Simulation summary

PBEsol predicts that the (110) surface of Mo2RuCu (P4mm) (9.0 Å film) has a work function Φ of 4.70 eV.

HSE06 gives ZrTi6Ge4 (0001) (R-3m, rhombohedral) (14.0 Å thick) a work function Φ of 4.60 eV.

AM05 predicts that the (11-20) surface of La6RhCo2 (P-31m) (7.0 Å film) has a work function Φ of 1.77 eV.

PBEsol gives a two-dimensional crystal of Cr2Te2BrI (remark: doubtful) a work function Φ of 5.41 eV.